First-principles data

hybrid DFT (HSE06) predicts that Zr4N2O5 [I4cm] has a lattice constant a of 10.17 Å, a unit-cell parameter c of 10.05 Å, a mass per unit volume of 6.038 g cm⁻³ and an average nearest-neighbor distance ⟨dNN⟩ of 2.151 Å.
PET-OMAD-S (machine-learned potential) predicts that TaWSe5 [C2/c] (remark: without LO-TO splitting) has an ω_max(Γ) of 308 cm⁻¹.
PET-MAD-S 1.6 (machine-learned potential) gives HgMgNa2F6 [R3] (R3 ordered phase, 46% dissimilar pairs) an E − E(R3 order, 100% unlike pairs) of 8.949 meV per atom.
PET-OMAD-S (machine-learned potential) predicts that Au2YAl [Fm-3m] has a volume per atom of 19.1 Å³/atom.
DFT (r2SCAN) gives SnAl2SrBa2O9 [P-3m1] a volume per atom of 12.4 Å³/atom.
hybrid DFT (HSE06) predicts that GaAlCuY [Cmc21] has a computed band-gap energy of 0.00 eV.
DFT (r2SCAN) predicts that Zn2CoGe [P63/mmc] has a density of states within about 0.2 eV of the Fermi energy of 0.257 states/eV per atom.
PET-OMAD-S (machine-learned potential) gives BiAg4Au5 [P3m1] a lowest zone-center optical phonon frequency (negative if imaginary) of 14.96 cm⁻¹.
DFT-PBEsol gives SnCr7 [I4/mmm] (remark: doubtful) a lowest zone-center optical phonon frequency (negative if imaginary) of 146.5 cm⁻¹.
r2SCAN+D3(BJ)-ATM predicts that C4H4As8 [P21/c] (at 4 gigapascals) has a volume per atom of 15.1 Å³/atom.
TPSS predicts that FeRhPd2 [P4/mmm] (on the lattice of FeRhNi2) has a computed band-gap energy of 0.00 eV.
r2SCAN+D3(BJ) gives LiCdI3 [C2/m] an E_form of -1.17 eV/atom.
HSE12s gives NiCo8 [I4/mmm] (remark: doubtful: it relaxed to a cell whose proportions differ from the given one's by over 8%) a computed band-gap energy of 0.00 eV.
r2SCANh predicts that MoCdF6 [R-3] has a computed band-gap energy of 1.73 eV.
DFT-PBEsol gives FeRu2V5 [I4/mmm] an E_form of -0.27 eV/atom.
r2SCAN+D3(BJ) predicts that Hf3S5Se [Cm] (+0.75% shear strain between [010] and [100]) has a hole effective mass (harmonic mean over directions) of 0.475 mₑ, an energy relative to the unstrained structure of 0.094 meV per atom and a shear stress component of 0.183 GPa.